Simulation summary

With r2SCAN meta-GGA, we obtain for interstitial Au in InAl3P4 in P-43m (an ordered alloy) a nearest-neighbour distance dNN of Au (neighbour: P), charge +1 of 2.29 Å, a nearest-neighbour distance dNN of Au (neighbour: P), charge 0 of 2.29 Å and a nearest-neighbour distance dNN of Au (neighbour: P), charge -1 of 2.30 Å.